mTASK run on BaIn(001) surface (space group Cmcm), 11.0-Å-thick slab finished: workfunction = 1.6 eV
LDA run on Y₂CuAl₃(010) surface (space group Cm), 11.1-Å-thick slab finished: workfunction = 4.0 eV
r2SCAN run on BaAuGa₂, (112̄0) thin film, with a thickness of about 9 Å, orientation given in the ordered crystal's own axes finished: workfunction = 3.1 eV
HSE06 run on TaNbC₂(100) surface (space group P4/nmm), 7.9-Å-thick slab finished: workfunction = 3.9 eV